Va$_\text{Co}^{×}$ in rhombohedral Hf$_{2}$CoNiSi$_{2}$ (hafnium cobalt nickel silicide) (R3m, no. 160) (24-atom cell) was studied in r2SCAN+rVV10, where its DOS near E$_{F}$ (about ±0.4 eV) equals 0.621 states/eV per atom, its electron spin polarization in an energy window around E$_{F}$ equals -27.67 %, its total magnetic moment per cell equals 2.081 Bohr magnetons and its maximum spin magnetic moment on a single atom equals 0.540 Bohr magnetons.
monoclinic Zn$_{3}$STe$_{2}$ (Cc, no. 9) was studied in PBEsol, where its electron effective mass m* equals 0.11 m₀.
Within BLYP, MgLaCd (Cmcm) is found to have a DOS near E$_{F}$ (about ±0.4 eV) of 0.757 states/eV per atom.
Within r2SCAN, orthorhombic VWMo$_{2}$Si$_{8}$ (vanadium tungsten molybdenum silicide) (Cmm2, no. 35) is found to have a heat of formation of -0.41 eV/atom.
Within PBEsol, tetragonal intermetallic FeRh$_{4}$ (I4/mmm, no. 139) (remark: not the ground state) is found to have a DOS near E$_{F}$ (about ±0.2 eV) of 1.321 states/eV per atom, an electron spin polarization in an energy window around E$_{F}$ of 3.90 % and a maximum spin magnetic moment on a single atom of 2.450 Bohr magnetons.
Within PBEsol, Y3Pd2Ga (P4/mmm) is found to have a DOS near E$_{F}$ (about ±0.4 eV) of 0.628 states/eV per atom.
Within r2SCAN, a (010)-oriented surface of orthorhombic KTlCu$_{2}$Cl$_{4}$ (potassium thallium copper chloride) (I222, no. 23) (11.0 Å film) is found to have a calculated VBM–CBM gap of 3.03 eV.
A sheet of trigonal PtPdTe$_{3}$S (P3m1, no. 156) (1 layer) was studied in rev-vdW-DF2, where its heat of formation equals -0.17 eV/atom.
Sc2As (P-62m) was studied in HSEsol, where its calculated VBM–CBM gap equals 0.00 eV.
Ga$_\text{i}^{×}$ in orthorhombic intermetallic Zr$_{4}$PtGa$_{3}$ (Pmm2, no. 25) (32-atom cell) was studied in r2SCAN, where its DOS near E$_{F}$ (about ±0.4 eV) equals 0.604 states/eV per atom.
the orthorhombic ScAuSnS$_{2}$Se (010) surface (Cmcm, no. 63) (7.0 Å film) was studied in HSE06, where its calculated VBM–CBM gap equals 2.56 eV.
Rb3LuSc2Po6 (C2/m) was studied in LC-ωPBE, where its isotropic aggregate V$_{S}$ equals 1.669 km/s and its elastic-constant Debye temperature T$_{D}$ equals 166.2 K.
Within HSE06, a neutral Ir-on-Ga antisite in Sr2Ir2GaSi (P4mm) (24-atom cell) is found to have a DOS near E$_{F}$ (about ±0.4 eV) of 0.291 states/eV per atom.
tetragonal LaIrRhSnP (P4/nmm, no. 129) was studied in LDA, where its calculated VBM–CBM gap equals 0.00 eV.
the trigonal intermetallic Pt$_{3}$CuAl$_{6}$ (11$\bar{2}$0) surface (P3m1, no. 156) (6.3 Å film) was studied in r2SCAN+SOC (remark: doubtful), where its DOS near E$_{F}$ (about ±0.2 eV) equals 0.365 states/eV per atom.
Within r2SCAN, In$_\text{Sb}$ in trigonal Zr$_{6}$VSb$_{2}$ (zirconium vanadium antimonide) (P31m, no. 157) (1 in 6) is found to have an energy of substitution of 1.38 eV.
Within PBEsol, triclinic intermetallic Y$_{2}$Sc$_{2}$Ag$_{3}$Hg$_{5}$ (P1, no. 1) is found to have an average nearest-neighbor distance around Hg (CN = 10) of 3.050 Å.
A neutral Sc vacancy in ScRhCu2 (P4/mmm) (32-atom cell, from the pure elements) was studied in HSE06 (remark: doubtful: it includes the strain energy of another functional's geometry), where its ΔE$_{f}$ equals 3.12 eV.
Within r2SCAN, Ir$_\text{Co}$ in B2 CoFe (Pm$\bar{3}$m, no. 221) (1 in 16) is found to have an energy of substitution of 0.19 eV.
A (110) film of W$_{5}$As$_{4}$ (tungsten arsenide) (about 14 Å thick, with Bi for the outermost As) was studied in PBEsol, where its mean nearest-neighbour distance equals 2.557 Å, its thickness between the outermost atoms equals 12.88 Å and its separation between a replacement atom and the closest atom in the rest of the thin film equals 2.920 Å.
Within r2SCAN, hexagonal intermetallic BaGa$_{5}$ (P6/mmm, no. 191) is found to have a DOS near E$_{F}$ (about ±0.2 eV) of 0.446 states/eV per atom.
Within r2SCAN, the orthorhombic intermetallic LaCo$_{2}$Ga$_{5}$ (100) surface (Immm, no. 71) (6.0 Å film) is found to have a surface energy per unit area of 1.38 J/m2.
Ir$_\text{Zn}^{×}$ (next to 4 Au, 2 Ir and 6 Zn) in monoclinic intermetallic IrAu$_{2}$Zn$_{5}$ (C2/m, no. 12) (32-atom cell) was studied in HSE06, where its DOS near E$_{F}$ (about ±0.4 eV) equals 0.249 states/eV per atom.
Within r2SCAN, a (110)-oriented surface of tetragonal BaCa$_{3}$Se$_{4}$ (barium calcium selenide) (P4/mmm, no. 123) (12.2 Å film) is found to have an EA of 2.11 eV.
SrPdIn (Pnma) was studied in HSE06 (remark: doubtful: it includes the strain energy of another functional's geometry), where its heat of formation equals -0.76 eV/atom.
Within PBEsol, Li$_\text{Pd}$ in tetragonal intermetallic PdTl$_{2}$ (I4/mcm, no. 140) (1 in 8) is found to have an energy of substitution of -0.09 eV.
the rhombohedral Zn$_{5}$SSe$_{3}$Te (11$\bar{2}$0) surface (R3m, no. 160) (4.0 Å film) was studied in r2SCAN, where its surface energy per unit area equals 0.30 J/m2.
Va$_\text{Fe}^{×}$ (next to 8 Ni and 4 Pt) in orthorhombic intermetallic Fe$_{4}$Pt$_{3}$Ni$_{9}$ (Cmmm, no. 65) (32-atom cell, from the pure elements) was studied in r2SCAN+rVV10 (remark: doubtful: it includes the strain energy of another functional's geometry), where its ΔE$_{f}$ equals 1.66 eV.
Within SevenNet-0 (machine-learned potential), tetragonal LaPt$_{3}$B (lanthanum platinum boride) (P4mm, no. 99) is found to have a compression modulus of 157 GPa.
Within vdW-DF2, Cr$_\text{Pt}$ in A15 V$_{3}$Pt (Pm$\bar{3}$n, no. 223) (1 in 8) is found to have an energy of substitution of 0.70 eV.
Within rVV10, hexagonal Pt$_{2}$Te (platinum telluride) (P6$_{3}$/mmc, no. 194) is found to have a DOS near E$_{F}$ (about ±0.2 eV) of 0.530 states/eV per atom.
the monoclinic intermetallic PdAu$_{2}$Cu$_{2}$Zn$_{2}$ (001) surface (C2/m, no. 12) (12.5 Å film) was studied in r2SCAN, where its electron work function equals 4.57 eV.